| Compound | Space group | System | Functional | Remark | Result | experiment |
|---|---|---|---|---|---|---|
| Cu4GeO4 | I41/a | temperature: 300 | Boltzmann equation in the hybrid HSE06 | relaxed again to a c axis 28% longer than its try's | orientationally averaged κ_ph at room temperature from the BTE with HSE06 force constants 4.07 W m⁻¹ K⁻¹; min. principal κ_L (300 K, BTE, HSE06) 0.98 W m⁻¹ K⁻¹; ratio of κ_L along the most conductive direction to that along the least conductive at room temperature (Boltzmann transport, HSE06) 5.73; average frequency-normalised phonon broadening at room temperature at the HSE06 level 1.5 %; relative coherence contribution to the lattice thermal conductivity at room temperature (HSE06) 5.00 % | - |
| WAlO4 | C2/m | temperature: 300 | Boltzmann equation in the hybrid HSE06 | - | orientationally averaged κ_ph at room temperature from the BTE with HSE06 force constants 31.85 W m⁻¹ K⁻¹; min. principal κ_L (300 K, BTE, HSE06) 17.98 W m⁻¹ K⁻¹; ratio of κ_L along the most conductive direction to that along the least conductive at room temperature (Boltzmann transport, HSE06) 2.49; mode-averaged relative phonon linewidth ⟨Γ/ω⟩ (HSE06 + BTE, 300 K) 0.90 %; wave-like tunneling fraction of κ_L at room temperature from the Boltzmann transport equation with HSE06 2.00 % | - |
| VOF (vanadium(III) oxyfluoride) | Pnma | temperature: 300 | Boltzmann equation in the hybrid HSE06 | without scattering by spins | orientationally averaged κ_ph at room temperature from the BTE with HSE06 force constants 20.35 W m⁻¹ K⁻¹; lowest principal lattice thermal conductivity κ_lat at room temperature with the HSE06 hybrid functional 13.25 W m⁻¹ K⁻¹; κ_lat anisotropy (most conductive over least conductive direction) at room temperature in HSE06 2.5 | - |
| MoB2S4 | R3m | temperature: 300 | Boltzmann equation in the hybrid HSE06+D3 | - | orientationally averaged κ_ph at room temperature from the BTE with HSE06 force constants 107.99 W m⁻¹ K⁻¹; mode-averaged relative phonon linewidth ⟨Γ/ω⟩ (HSE06 + BTE, 300 K) 0.20 %; wave-like tunneling fraction of κ_L at room temperature from the Boltzmann transport equation with HSE06 0.00 % | - |
| CoZn3S4 | P-43m | temperature: 300 | Boltzmann equation in the hybrid HSE06 | without scattering by spins | orientationally averaged κ_ph at room temperature from the BTE with HSE06 force constants 36.59 W m⁻¹ K⁻¹; min. principal κ_L (300 K, BTE, HSE06) 36.59 W m⁻¹ K⁻¹; ratio of κ_L along the most conductive direction to that along the least conductive at room temperature (Boltzmann transport, HSE06) 1.00 | - |
| Cu2ZnSiTe3S | Cm | temperature: 300 | Boltzmann equation in the hybrid HSE06 | - | orientationally averaged κ_ph at room temperature from the BTE with HSE06 force constants 5.28 W m⁻¹ K⁻¹; min. principal κ_L (300 K, BTE, HSE06) 4.75 W m⁻¹ K⁻¹; ratio of κ_L along the most conductive direction to that along the least conductive at room temperature (Boltzmann transport, HSE06) 1.20; mode-averaged relative phonon linewidth ⟨Γ/ω⟩ (HSE06 + BTE, 300 K) 1.76 %; wave-like tunneling fraction of κ_L at room temperature from the Boltzmann transport equation with HSE06 1.44 % | - |
| Li2BeSiO4 | Pc | temperature: 300 | Boltzmann equation in the hybrid HSE06 | - | orientationally averaged κ_ph at room temperature from the BTE with HSE06 force constants 24.63 W m⁻¹ K⁻¹; min. principal κ_L (300 K, BTE, HSE06) 22.86 W m⁻¹ K⁻¹; ratio of κ_L along the most conductive direction to that along the least conductive at room temperature (Boltzmann transport, HSE06) 1.15; mode-averaged relative phonon linewidth ⟨Γ/ω⟩ (HSE06 + BTE, 300 K) 0.73 %; wave-like tunneling fraction of κ_L at room temperature from the Boltzmann transport equation with HSE06 1.82 % | - |
| WO3 (tungstia) | Pc | temperature: 300 | Boltzmann equation in the hybrid HSE06 | - | orientationally averaged κ_ph at room temperature from the BTE with HSE06 force constants 4.22 W m⁻¹ K⁻¹; min. principal κ_L (300 K, BTE, HSE06) 3.01 W m⁻¹ K⁻¹; ratio of κ_L along the most conductive direction to that along the least conductive at room temperature (Boltzmann transport, HSE06) 2.09; mode-averaged relative phonon linewidth ⟨Γ/ω⟩ (HSE06 + BTE, 300 K) 2.30 %; wave-like tunneling fraction of κ_L at room temperature from the Boltzmann transport equation with HSE06 19.53 % | - |
| PtSnS | Pca21 | temperature: 300 | Boltzmann equation in the hybrid HSE06 | - | orientationally averaged κ_ph at room temperature from the BTE with HSE06 force constants 16.94 W m⁻¹ K⁻¹; min. principal κ_L (300 K, BTE, HSE06) 14.83 W m⁻¹ K⁻¹; ratio of κ_L along the most conductive direction to that along the least conductive at room temperature (Boltzmann transport, HSE06) 1.29; mode-averaged relative phonon linewidth ⟨Γ/ω⟩ (HSE06 + BTE, 300 K) 0.27 %; wave-like tunneling fraction of κ_L at room temperature from the Boltzmann transport equation with HSE06 0.27 % | - |
| HoNb3O6 | P6322 | temperature: 300 | Boltzmann equation in the hybrid HSE06 | - | orientationally averaged κ_ph at room temperature from the BTE with HSE06 force constants 27.93 W m⁻¹ K⁻¹; lowest principal lattice thermal conductivity κ_lat at room temperature with the HSE06 hybrid functional 10.9 W m⁻¹ K⁻¹; κ_lat anisotropy (most conductive over least conductive direction) at room temperature in HSE06 3.3; average frequency-normalised phonon broadening at room temperature at the HSE06 level 0.5 %; wave-like tunneling fraction of κ_L at room temperature from the Boltzmann transport equation with HSE06 1.62 % | - |
| ZnTeO3 (zinc tellurite) | Pbca | temperature: 300 | Boltzmann equation in the hybrid HSE06 | - | orientationally averaged κ_ph at room temperature from the BTE with HSE06 force constants 1.13 W m⁻¹ K⁻¹; min. principal κ_L (300 K, BTE, HSE06) 0.88 W m⁻¹ K⁻¹; ratio of κ_L along the most conductive direction to that along the least conductive at room temperature (Boltzmann transport, HSE06) 1.45; mode-averaged relative phonon linewidth ⟨Γ/ω⟩ (HSE06 + BTE, 300 K) 5.66 %; wave-like tunneling fraction of κ_L at room temperature from the Boltzmann transport equation with HSE06 38.14 % | - |
| Li2MgSc4Ge2Si6O24 | P-1 | temperature: 300 | Boltzmann equation in the hybrid HSE06 | - | orientationally averaged κ_ph at room temperature from the BTE with HSE06 force constants 4.67 W m⁻¹ K⁻¹; lowest principal lattice thermal conductivity κ_lat at room temperature with the HSE06 hybrid functional 2.59 W m⁻¹ K⁻¹; κ_lat anisotropy (most conductive over least conductive direction) at room temperature in HSE06 2.9; average frequency-normalised phonon broadening at room temperature at the HSE06 level 2.0 %; wave-like tunneling fraction of κ_L at room temperature from the Boltzmann transport equation with HSE06 14.52 % | - |
| ZnGa2ON2 | P3m1 | temperature: 300, grain: 20 | Boltzmann equation in the hybrid HSE06 | - | orientationally averaged κ_ph at room temperature from the BTE with HSE06 force constants 59.07 W m⁻¹ K⁻¹; min. principal κ_L (300 K, BTE, HSE06) 49.96 W m⁻¹ K⁻¹; ratio of κ_L along the most conductive direction to that along the least conductive at room temperature (Boltzmann transport, HSE06) 1.27; mode-averaged relative phonon linewidth ⟨Γ/ω⟩ (HSE06 + BTE, 300 K) 0.66 %; wave-like tunneling fraction of κ_L at room temperature from the Boltzmann transport equation with HSE06 0.56 %; isotropically averaged κ_ph for 20 nm grains at room temperature at the HSE06 level 11.2 W m⁻¹ K⁻¹ | - |
| ZnS2 (zinc disulfide) | Pa-3 | temperature: 300 | Boltzmann equation in the hybrid HSE06 | - | orientationally averaged κ_ph at room temperature from the BTE with HSE06 force constants 2.86 W m⁻¹ K⁻¹; lowest principal lattice thermal conductivity κ_lat at room temperature with the HSE06 hybrid functional 2.90 W m⁻¹ K⁻¹; ratio of κ_L along the most conductive direction to that along the least conductive at room temperature (Boltzmann transport, HSE06) 1.00; mode-averaged relative phonon linewidth ⟨Γ/ω⟩ (HSE06 + BTE, 300 K) 5.70 %; wave-like tunneling fraction of κ_L at room temperature from the Boltzmann transport equation with HSE06 9.00 % | - |
| W2AlLiSi3N8 | Pm | temperature: 300 | Boltzmann equation in the hybrid HSE06 | - | orientationally averaged κ_ph at room temperature from the BTE with HSE06 force constants 107.54 W m⁻¹ K⁻¹; min. principal κ_L (300 K, BTE, HSE06) 3.97 W m⁻¹ K⁻¹; ratio of κ_L along the most conductive direction to that along the least conductive at room temperature (Boltzmann transport, HSE06) 42.76; mode-averaged relative phonon linewidth ⟨Γ/ω⟩ (HSE06 + BTE, 300 K) 0.34 %; wave-like tunneling fraction of κ_L at room temperature from the Boltzmann transport equation with HSE06 0.19 % | - |
| Ca2Pt3O8 | R-3m | temperature: 300 | Boltzmann equation in the hybrid HSE06 | - | orientationally averaged κ_ph at room temperature from the BTE with HSE06 force constants 29.76 W m⁻¹ K⁻¹; min. principal κ_L (300 K, BTE, HSE06) 16.27 W m⁻¹ K⁻¹; ratio of κ_L along the most conductive direction to that along the least conductive at room temperature (Boltzmann transport, HSE06) 2.24; mode-averaged relative phonon linewidth ⟨Γ/ω⟩ (HSE06 + BTE, 300 K) 0.61 %; wave-like tunneling fraction of κ_L at room temperature from the Boltzmann transport equation with HSE06 0.72 % | - |
| langasite-type HfGa5La3O14 | - | temperature: 300 | Boltzmann equation in the hybrid HSE06 | - | orientationally averaged κ_ph at room temperature from the BTE with HSE06 force constants 1.03 W m⁻¹ K⁻¹; min. principal κ_L (300 K, BTE, HSE06) 0.94 W m⁻¹ K⁻¹; ratio of κ_L along the most conductive direction to that along the least conductive at room temperature (Boltzmann transport, HSE06) 1.27; average frequency-normalised phonon broadening at room temperature at the HSE06 level 6.4 %; wave-like tunneling fraction of κ_L at room temperature from the Boltzmann transport equation with HSE06 57.52 % | - |
| w-boron nitride | - | temperature: 300, grain: 20 | Boltzmann equation in the hybrid HSE06 | - | orientationally averaged κ_ph at room temperature from the BTE with HSE06 force constants 771.00 W m⁻¹ K⁻¹; min. principal κ_L (300 K, BTE, HSE06) 726.34 W m⁻¹ K⁻¹; ratio of κ_L along the most conductive direction to that along the least conductive at room temperature (Boltzmann transport, HSE06) 1.09; mode-averaged relative phonon linewidth ⟨Γ/ω⟩ (HSE06 + BTE, 300 K) 0.04 %; wave-like tunneling fraction of κ_L at room temperature from the Boltzmann transport equation with HSE06 0.02 %; isotropically averaged κ_ph for 20 nm grains at room temperature at the HSE06 level 62.0 W m⁻¹ K⁻¹ | BN (phase not stated): thermal conductivity = 60 W/(m K) (ceramic, 298 to 373 K) |
| Sn2Ge | P43212 | temperature: 300 | Boltzmann equation in the hybrid HSE06 | - | orientationally averaged κ_ph at room temperature from the BTE with HSE06 force constants 6.18 W m⁻¹ K⁻¹; min. principal κ_L (300 K, BTE, HSE06) 4.36 W m⁻¹ K⁻¹; ratio of κ_L along the most conductive direction to that along the least conductive at room temperature (Boltzmann transport, HSE06) 1.63; average frequency-normalised phonon broadening at room temperature at the HSE06 level 1.1 %; relative coherence contribution to the lattice thermal conductivity at room temperature (HSE06) 1.00 % | - |
| UTl6O12 | R-3 | temperature: 300 | Boltzmann equation in the hybrid HSE06 | - | orientationally averaged κ_ph at room temperature from the BTE with HSE06 force constants 1.77 W m⁻¹ K⁻¹; min. principal κ_L (300 K, BTE, HSE06) 1.67 W m⁻¹ K⁻¹; ratio of κ_L along the most conductive direction to that along the least conductive at room temperature (Boltzmann transport, HSE06) 1.18; mode-averaged relative phonon linewidth ⟨Γ/ω⟩ (HSE06 + BTE, 300 K) 7.90 %; wave-like tunneling fraction of κ_L at room temperature from the Boltzmann transport equation with HSE06 47.00 % | - |
| MgSnVO3F3 | P21 | temperature: 300 | Boltzmann equation in the hybrid HSE06 | without scattering by spins | orientationally averaged κ_ph at room temperature from the BTE with HSE06 force constants 9.78 W m⁻¹ K⁻¹; lowest principal lattice thermal conductivity κ_lat at room temperature with the HSE06 hybrid functional 4.59 W m⁻¹ K⁻¹; κ_lat anisotropy (most conductive over least conductive direction) at room temperature in HSE06 3.7 | - |
| Cu3Ag3SrBa2Si3Te12 | P1 | temperature: 300 | Boltzmann equation in the hybrid HSE06 | - | orientationally averaged κ_ph at room temperature from the BTE with HSE06 force constants 0.40 W m⁻¹ K⁻¹; min. principal κ_L (300 K, BTE, HSE06) 0.37 W m⁻¹ K⁻¹; ratio of κ_L along the most conductive direction to that along the least conductive at room temperature (Boltzmann transport, HSE06) 1.16; average frequency-normalised phonon broadening at room temperature at the HSE06 level 6.4 %; relative coherence contribution to the lattice thermal conductivity at room temperature (HSE06) 40 % | - |
| WZnN2 | P3m1 | temperature: 300, grain: 100 | Boltzmann equation in the hybrid HSE06 | - | orientationally averaged κ_ph at room temperature from the BTE with HSE06 force constants 25.98 W m⁻¹ K⁻¹; min. principal κ_L (300 K, BTE, HSE06) 10.82 W m⁻¹ K⁻¹; ratio of κ_L along the most conductive direction to that along the least conductive at room temperature (Boltzmann transport, HSE06) 3.10; mode-averaged relative phonon linewidth ⟨Γ/ω⟩ (HSE06 + BTE, 300 K) 1.09 %; wave-like tunneling fraction of κ_L at room temperature from the Boltzmann transport equation with HSE06 0.80 %; average lattice thermal conductivity at room temperature for a grain size of 100 nm (BTE, HSE06) 15.95 W m⁻¹ K⁻¹ | - |
| FeMgF4 | Cmmm | temperature: 300 | Boltzmann equation in the hybrid HSE06 | without scattering by spins | orientationally averaged κ_ph at room temperature from the BTE with HSE06 force constants 9.00 W m⁻¹ K⁻¹; min. principal κ_L (300 K, BTE, HSE06) 7.34 W m⁻¹ K⁻¹; ratio of κ_L along the most conductive direction to that along the least conductive at room temperature (Boltzmann transport, HSE06) 1.54 | - |